First-principles data

Task: estimate the r2SCAN result for ε1-copper germanide [Pmmn, #59].
Answer: compliances at 0 K (S11) 6.82 1/TPa, compliances at 0 K (S22) 7.94 1/TPa, compliances at 0 K (S33) 8.09 1/TPa, compliances at 0 K (S12) -2.29 1/TPa, compliances at 0 K (S13) -2.44 1/TPa and compliances at 0 K (S23) -3.10 1/TPa

Q: What does r2SCAN give for MoN [P63/mmc]?
A: The compliances at 0 K (S11 + S12) is 1.42 1/TPa, the compliances at 0 K (S13) is -0.40 1/TPa and the compliances at 0 K (S33) is 1.55 1/TPa.

Q: What does r2SCAN give for 4H-zinc sulfide [P6$_{3}$mc, #186]?
A: The compliances at 0 K (S11 + S12) is 6.28 1/TPa, the compliances at 0 K (S13) is -1.88 1/TPa and the compliances at 0 K (S33) is 7.95 1/TPa.

Task: estimate the r2SCAN result for 6H-Ba$_{3}$ZnSb$_{2}$O$_{9}$.
Answer: compliances at 0 K (S11 + S12) 4.18 1/TPa, compliances at 0 K (S13) -1.08 1/TPa and compliances at 0 K (S33) 4.92 1/TPa

Q: What does r2SCAN give for scheelite SrWO4 [I41/a]?
A: The compliances at 0 K (S11 + S12) is 6.85 1/TPa, the compliances at 0 K (S13) is -2.82 1/TPa and the compliances at 0 K (S33) is 11.7 1/TPa.

Q: What does r2SCAN give for Ba3Sc4O9 [R-3]?
A: The compliances at 0 K (S11 + S12) is 3.32 1/TPa, the compliances at 0 K (S13) is -0.70 1/TPa and the compliances at 0 K (S33) is 3.94 1/TPa.

Q: What does r2SCAN give for tetragonal copper cadmium germanium selenide?
A: The compliances at 0 K (S11 + S12) is 14.3 1/TPa, the compliances at 0 K (S13) is -9.52 1/TPa and the compliances at 0 K (S33) is 25.5 1/TPa.

Task: estimate the r2SCAN result for Ta$_{6}$Zn$_{7}$ [R$\bar{3}$m, #166].
Answer: compliances at 0 K (S11 + S12) 2.64 1/TPa, compliances at 0 K (S13) -0.76 1/TPa and compliances at 0 K (S33) 3.41 1/TPa